LDA run on triclinic Ge2BiSbTe5 [P1], P1-ordered, unlike-pair fraction 33% (remark: doubtful: it includes the strain energy of another functional's geometry) finished: formation energy from the elements = -0.08 eV per atom
PBEsol run on cubic V4CN3 [Pm-3m] finished: formation energy from the elements = -1.03 eV per atom
PET-OMat-S (machine-learned potential) run on trigonal MoNbN2 [P-3m1] finished: formation energy from the elements = -0.70 eV per atom
RPBE run on tetragonal In2Ru3Mn3C2 [P-4m2] (remark: doubtful: it includes the strain energy of another functional's geometry) finished: formation energy from the elements = 0.06 eV per atom